DFT results

Crystal & Case & Method & Remark & Result \\
\hline
HCO on CH$_{2}$CHCH$_{2}$/Mo(321) at a precoverage of 2.7 CH$_{2}$CHCH$_{2}$/nm² & 1.11 nm² cell & rev-vdW-DF2 & - & total net Bader charge summed over the adsorbate atoms -1.08 e; adsorption-induced work function change 0.07 eV; highest adsorbate normal-mode frequency (harmonic approximation) 2878 cm-1 \\
H* on Rh(211) with 11.2 pre-adsorbed H* per nm² & 1.07 nm² cell & rev-vdW-DF2 & - & total net Bader charge summed over the adsorbate atoms -0.13 e; adsorption-induced work function change -0.02 eV; highest adsorbate normal-mode frequency (harmonic approximation) 1322 cm-1 \\
CH on O-precovered Ir(211) (5.5 O/nm²) & 1.09 nm² cell & rev-vdW-DF2 & - & total net Bader charge summed over the adsorbate atoms -0.26 e; adsorption-induced work function change 0.18 eV; highest adsorbate normal-mode frequency (harmonic approximation) 3012 cm-1 \\
atomic Al adsorbed on Ru(0001) precovered with 13.8 Al per nm² & 1.02 nm² cell & rev-vdW-DF2 & the surface itself rearranges & total net Bader charge summed over the adsorbate atoms 0.72 e; adsorption-induced work function change -0.09 eV; highest adsorbate normal-mode frequency (harmonic approximation) 297 cm-1 \\
MoO$_{2}$Br$_{2}$ at Si-terminated MoSi$_{2}$(112) (tetragonal polymorph) precovered by 4.0 N(CH$_{3}$)$_{2}$ per nm² & 1.24 nm² cell & rev-vdW-DF2 & the surface itself rearranges & total net Bader charge summed over the adsorbate atoms -2.89 e; adsorption-induced work function change 0.54 eV; highest adsorbate normal-mode frequency (harmonic approximation) 637 cm-1 \\
atomic chlorine on the Si-terminated (011) surface of MnP-type RhSi (lattice axes b < a < c), precovered with 15.2 F atoms per nm² & 1.58 nm² cell & rev-vdW-DF2 & the surface itself rearranges; the layer rearranges into a lower form than its reference; an adsorbed state may be short-lived; the layer has a lower arrangement that the search missed; may include a further rebuilding of the surface; the layer is metastable & total net Bader charge summed over the adsorbate atoms -0.38 e; adsorption-induced work function change 0.03 eV; highest adsorbate normal-mode frequency (harmonic approximation) 255 cm-1 \\
Rh(C$_{2}$H$_{4}$)$_{2}$ on Al/Rh-terminated RhAl(110) with 5.9 preadsorbed AlCl per nm² & 1.01 nm² cell & rev-vdW-DF2 & - & total net Bader charge summed over the adsorbate atoms -1.24 e; adsorption-induced work function change 0.06 eV; highest adsorbate normal-mode frequency (harmonic approximation) 3144 cm-1 \\
H$_{2}$ adsorbed on H-precovered (15.7 nm⁻²) Si-terminated TaSi$_{2}$(10$\bar{1}$2) & 1.53 nm² cell & rev-vdW-DF2 & the surface itself rearranges; the layer rearranges into a lower form than its reference; the search may have missed a lower arrangement of the layer & total net Bader charge summed over the adsorbate atoms -0.01 e; adsorption-induced work function change 0.00 eV; highest adsorbate normal-mode frequency (harmonic approximation) 4275 cm-1 \\
Cl adatom on Si-terminated PtSi(011) (axes b < a < c) at an Si precoverage of 15.8 nm⁻² & 1.58 nm² cell & rev-vdW-DF2 & the surface itself rearranges; the layer rearranges into a lower form than its reference; the search may have missed a lower arrangement of the layer & total net Bader charge summed over the adsorbate atoms -0.74 e; adsorption-induced work function change 0.21 eV; highest adsorbate normal-mode frequency (harmonic approximation) 331 cm-1 \\
SiCl adsorbed on Ru/Si-terminated CsCl-type RuSi(110) precovered with 14.4 F per nm² & 0.97 nm² cell & rev-vdW-DF2 & the surface itself rearranges; the layer rearranges into a lower form than its reference; an adsorbed state may be short-lived; the layer has a lower arrangement that the search missed; the search may have missed a lower arrangement of the layer; may include a further rebuilding of the surface; the layer is metastable & total net Bader charge summed over the adsorbate atoms 0.54 e; adsorption-induced work function change -0.18 eV; highest adsorbate normal-mode frequency (harmonic approximation) 565 cm-1 \\
SiH3SiH2 adsorbed on Si-terminated tetragonal WSi2(112) precovered with 9.6 CO per nm² & 1.24 nm² cell & rev-vdW-DF2 & the surface itself rearranges; the layer rearranges into a lower form than its reference; an adsorbed state may be short-lived; the layer has a lower arrangement that the search missed; the search may have missed a lower arrangement of the layer; may include a further rebuilding of the surface; the layer is metastable & total net Bader charge summed over the adsorbate atoms 0.22 e; adsorption-induced work function change 0.04 eV; highest adsorbate normal-mode frequency (harmonic approximation) 2204 cm-1 \\
atomic H adsorbed on Si-terminated NiSi2(111) precovered with 6.1 I per nm² & 1.15 nm² cell & rev-vdW-DF2 & - & total net Bader charge summed over the adsorbate atoms -0.58 e; adsorption-induced work function change -0.02 eV; highest adsorbate normal-mode frequency (harmonic approximation) 2057 cm-1 \\
Cu(cyclo[CCHCHCHCH]) adsorbed on Al/Cu-terminated η2-CuAl(001) (axes b < c < a) & - & rev-vdW-DF2 & - & total net Bader charge summed over the adsorbate atoms -1.23 e; adsorbate-induced work function change, one adsorbate per 1.23 nm² 0.00 eV; highest adsorbate normal-mode frequency (harmonic approximation) 3143 cm-1 \\
SiHI2 adsorbed on Ni-terminated δ-Ni2Si(100) (axes b < a < c) precovered with 5.7 CO per nm² & 1.05 nm² cell & rev-vdW-DF2 & the layer rearranges into a higher form than its reference, and a lower one may exist & total net Bader charge summed over the adsorbate atoms 0.16 e; adsorption-induced work function change -0.26 eV; highest adsorbate normal-mode frequency (harmonic approximation) 2176 cm-1 \\
SiHCl2 adsorbed on Si-terminated CoSi2(111) precovered with 2.7 Me-amd per nm² & 1.49 nm² cell, Me-amd: N,N'-dimethylacetamidinate & rev-vdW-DF2 & the layer has a lower arrangement that the search missed & total net Bader charge summed over the adsorbate atoms -0.56 e; adsorption-induced work function change 0.62 eV; highest adsorbate normal-mode frequency (harmonic approximation) 2143 cm-1 \\
H(ads) on Al$_{3}$Ti(110) (Al termination, CH$_{3}$CH(CH$_{3}$)O precoverage 3.6 nm⁻²) & 1.4 nm² cell & rev-vdW-DF2 & - & total net Bader charge summed over the adsorbate atoms -0.79 e; adsorption-induced work function change -0.01 eV; highest adsorbate normal-mode frequency (harmonic approximation) 1283 cm-1 \\
Pt(MeCp)Me3 adsorbed on bare Si0.5Ge0.5(100), with buckled dimers (p(2×2)) & coverage 0.82 per nm², intact & r2SCAN+rVV10 & partly dissociated, with a bond stretched by over 18%; one random arrangement of the alloy; at best metastable, as a reacted form is lower in r2SCAN+rVV10 & q$_{ads}$ (Bader, net) -0.39 e \\
Hf(NEtMe)4 adsorbed on fluorinated rutile SnO2(110), with 4.7 terminal F and 4.7 bridging F per nm² & coverage 0.58 per nm², intact & r2SCAN+rVV10 & a lower structure may have been missed; at best metastable, as a reacted form is lower in r2SCAN+rVV10 & q$_{ads}$ (Bader, net) 1.79 e; adsorbate-induced shift of the vacuum level -3.67 eV; absolute net spin population of the adsorbate from Hirshfeld analysis 1.90 μB \\
acetic acid adsorbed on hydroxylated monoclinic ZrO2(-111), with 2.3 terminal OH, 2.3 bridging OH and 2.3 H2O per nm² & coverage 0.75 per nm², intact & r2SCAN+rVV10 & at best metastable, as a reacted form is lower in r2SCAN+rVV10 & q$_{ads}$ (Bader, net) -0.03 e; adsorbate-induced shift of the vacuum level -0.40 eV \\
Co(CO)$_{3}$(NO) adsorbed on (100)-oriented CoSi with Co/Si termination after predeposition of 13.7 Si atoms/nm² & 1.17 nm² cell & rev-vdW-DF2 & an adsorbed state may be short-lived & total net Bader charge summed over the adsorbate atoms -1.79 e; adsorption-induced work function change 0.12 eV; highest adsorbate normal-mode frequency (harmonic approximation) 2050 cm-1 \\
MoCl5 adsorbed on GaN(0001), with OH on three in four of the top Ga atoms and H2O on the rest & coverage 0.95 per nm², intact & r2SCAN+rVV10 & the slab has an unscreened polarization field; the surface is metastable, as it has a lower form; at best metastable, as a reacted form is lower in r2SCAN+rVV10; a bond of the surface opens & q$_{ads}$ (Bader, net) -0.40 e; adsorbate-induced shift of the vacuum level 1.67 eV; absolute net spin population of the adsorbate from Hirshfeld analysis 1.02 μB \\
EtOH adsorbed on Ge(111), with one Cl on each top Ge atom & coverage 0.80 per nm², intact & r2SCAN+rVV10 & - & q$_{ads}$ (Bader, net) 0.00 e; adsorbate-induced shift of the vacuum level 0.22 eV \\
CH3 adsorbed on Al-terminated θ-CuAl2(001) precovered with 6.8 I per nm² & 1.46 nm² cell & rev-vdW-DF2 & the surface itself rearranges & total net Bader charge summed over the adsorbate atoms -0.69 e; adsorption-induced work function change -0.04 eV; highest adsorbate normal-mode frequency (harmonic approximation) 3070 cm-1 \\
CH$_{2}$CHCH$_{2}$ adsorbed on Si-terminated IrSi(011) (axes b < a < c) precovered with 5.1 Cl per nm² & 1.57 nm² cell & rev-vdW-DF2 & - & total net Bader charge summed over the adsorbate atoms 0.00 e; adsorption-induced work function change -0.25 eV; highest adsorbate normal-mode frequency (harmonic approximation) 3130 cm-1 \\
adsorbed BCl$_{3}$ on a bare β-Si$_{3}$N$_{4}$ (10$\bar{1}$0) surface & coverage 0.76 per nm², intact & r2SCAN+rVV10 & at best metastable, as a reacted form is lower in r2SCAN+rVV10; a bond of the surface opens & q$_{ads}$ (Bader, net) 0.02 e; adsorbate-induced shift of the vacuum level -0.79 eV \\
MoOCl4 adsorbed on Si-terminated Mo3Si(110) precovered with 7.4 Cl per nm² & 1.35 nm² cell & rev-vdW-DF2 & the layer rearranges into a higher form than its reference, and a lower one may exist & total net Bader charge summed over the adsorbate atoms -0.61 e; adsorption-induced work function change 0.47 eV; highest adsorbate normal-mode frequency (harmonic approximation) 1018 cm-1 \\
EtCOOH adsorbed on bare monoclinic HfO2(-111) & coverage 0.76 per nm², intact & r2SCAN+rVV10 & at best metastable, as a reacted form is lower in r2SCAN+rVV10; a bond of the surface opens & q$_{ads}$ (Bader, net) -0.11 e; adsorbate-induced shift of the vacuum level -0.24 eV \\